First-principles data

Co3Ni (space group P4/mmm), (110) surface, 6.9 Å film / PBEsol / magnetic moment 1.48 μB per atom
CdMnCl4 (space group C2/m) / HSE06 / magnetic moment 0.83 μB per atom